Computed values

Formula	Case	Functional	Remark	Result
tricarbonyl(1,3-cyclohexadiene)ruthenium adsorbed on Si0.5Ge0.5(100)-(2×1), with one H on each dimer atom	coverage 0.82 per nm², intact	ωB97M-V//r²SCAN+rVV10	not checked against measurements; one random arrangement of the alloy	adsorption energy (negative if bound) -0.61 eV
TiBr<sub>4</sub>/anatase TiO<sub>2</sub>(101) adsorption system with a bare substrate	coverage 0.86 per nm², intact	RPBE-D3//r²SCAN+rVV10	not checked against measurements	adsorption energy (negative if bound) -0.92 eV
Mo(CO)6 adsorbed on α-quartz SiO2(0001) with 9.7 geminal silanols per nm²	coverage 0.70 per nm², intact	HSE06-D3//r²SCAN+rVV10	the same calculation in r2SCAN+rVV10 missed its lab check	adsorption energy (negative if bound) -0.55 eV
SiMe3Cl adsorbed on hydroxylated monoclinic HfO2(001), with 7.6 bridging OH per nm²	coverage 0.95 per nm², intact	ωB97M-V//r²SCAN+rVV10	not checked against measurements; at best metastable, as a reacted form is lower in r2SCAN+rVV10	adsorption energy (negative if bound) -0.71 eV
atomic Cl adsorbed on hydroxylated α-Al2O3(0001), with 5.1 terminal OH and 5.1 bridging OH per nm²	coverage 0.73 per nm²	rev-vdW-DF2//r²SCAN+rVV10	not checked against measurements	adsorption energy (negative if bound) -1.08 eV; adsorption energy (against half a free Cl2 molecule) 0.34 eV
Mo(CO)6 adsorbed on Si(100)-(2×1) with one OH and one H per dimer, all OH on the same side of the row	molecularly adsorbed at 0.85 per nm²	RPBE-D3//r²SCAN+rVV10	not checked against measurements	adsorption energy (negative if bound) -0.42 eV
Mo(CO)6 adsorbed on Ge(100)-(2×1), with one H on each dimer atom	coverage 0.78 per nm², intact	HSE06-D3//r²SCAN+rVV10	not checked against measurements	adsorption energy (negative if bound) -0.59 eV
adsorbed N<sub>2</sub>O on bare Pt(111)	coverage 0.94 per nm², intact	rev-vdW-DF2	the same calculation in r2SCAN+rVV10 missed its lab check; at best metastable, as a reacted form is lower in r2SCAN+rVV10	adsorption energy (negative if bound) -0.19 eV
H<sub>2</sub>O adsorbate on OH/NH-terminated β-Si<sub>3</sub>N<sub>4</sub>(0001) (6.0 OH nm⁻², 6.0 NH nm⁻²)	coverage 0.67 per nm², intact	r²SCAN+rVV10	not checked against measurements; the surface is metastable, as it has a lower form	adsorption energy (negative if bound) -0.63 eV
CH3Cl adsorbed on Mo/N-terminated β-Mo2N(001)	-	rev-vdW-DF2	this method missed its lab check	adsorption energy (negative if bound) -0.76 eV; formation energy (against CH4(g), HCl(g) and H2(g)) 0.09 eV
AlHMe2 adsorbed on bare W(110)	coverage 0.88 per nm², intact	rev-vdW-DF2	the same calculation in r2SCAN+rVV10 missed its lab check; counts from the monomer, though the vapour can be largely dimers; at best metastable, as a reacted form is lower in r2SCAN+rVV10	adsorption energy (negative if bound) -2.72 eV
Ti(OiPr)4 adsorbed on bare bixbyite In2O3(111)	coverage 0.56 per nm², intact	ωB97M-V//r²SCAN+rVV10	not checked against measurements	adsorption energy (negative if bound) -3.26 eV
AlCl3 on Al-terminated γ-TiAl(110)	-	r²SCAN+rVV10//rev-vdW-DF2	the same calculation in rev-vdW-DF2 missed its lab check; the slab's lower magnetic state isn't used	adsorption energy (negative if bound) -2.12 eV; formation energy (against Al(s), HCl(g) and H2(g)) -5.25 eV
atomic N adsorbed on a free monolayer of h-BN	coverage 0.74 per nm²	rev-vdW-DF2//r²SCAN+rVV10	not checked against measurements	adsorption energy (negative if bound) -0.53 eV; adsorption energy (against half a free N2 molecule) 4.62 eV
SiCl4 adsorbed on GaAs(100)-(2×2), ending in As-S pairs	coverage 0.78 per nm², intact	HSE06-D3//r²SCAN+rVV10	not checked against measurements	adsorption energy (negative if bound) -0.71 eV
NH<sub>3</sub> adsorbed on 4H-SiC(0001) with monolayer OH termination of the top Si atoms	coverage 1.02 per nm², intact	r²SCAN+rVV10	not checked against measurements; an idealized termination	adsorption energy (negative if bound) -0.46 eV